compound  space group  system  functional  remark  result
ordered Ni5Sn0.5Si0.5Se2  Cmmm, no. 65  uniaxial [001] strain of -2.4%  r2SCAN+rVV10  -  density of states within about 0.4 eV of the Fermi energy 0.562 states/eV per atom; strain energy Es 3.692 meV atom⁻¹; stress along the uniaxial loading direction (positive for tension) -3.622 GPa
AuCuBr6  R-3, no. 148  (0001) plane strained biaxially by -2%  GGA-PBEsol  -  volume 25.6 A^3/atom
Rb2SrCdBi2  P-4m2  -  r²SCAN  -  volume 41.1 A^3/atom
TaZn7  Fm-3m, no. 225  +3% uniaxial deformation along [111], cell otherwise fixed  OFR2  doubtful  strain energy Es 5.295 meV atom⁻¹
ordered Hf0.5Zr1.5NiGeSi  Cm, no. 8  -  r²SCAN  -  minimum first-shell distance around Zr 2.720 Å; longest Zr bond length in the first coordination shell 3.431 Å
Ag5PO4F2  Amm2, no. 38  -  HSE  -  enthalpy of formation -1.16 eV atom⁻¹
CsHgNO3Cl2  P6_3/mmc, no. 194  -  GGA-PBEsol  without LO-TO splitting  highest optical phonon frequency at Γ 1347 cm^-1
TaW2Ru  Fm-3m, no. 225  -  PET-MAD-S 1.6 (machine-learned potential)  -  longitudinal acoustic velocity (polycrystalline average) 4.656 km/s; aggregate shear-wave velocity VS 2.361 km/s; elastic Debye temperature θD 314.6 K